DFT results

r2SCAN ΔSCF on r2SCAN+rVV10 geometries gives a surface Hf atom (bonded to 5 O, and to C of the adsorbate; 0.8 Å below the adsorbate-free surface's top heavy atom) beside intact adsorbed AlMe3 on pristine (001) facet of m-HfO₂ (coverage 0.95 per nm²) (remark: its lab check passed, but had no case like this; the surface is metastable, as it has a lower form; its calibration, in a metal, may not carry over; at best metastable, as a reacted form is lower; less sure for a transition metal in a compound) a core-level Hf 4f7/2 binding energy (from the vacuum level of the adsorbate-free surface, calibrated to one measured line) of 22.22 eV.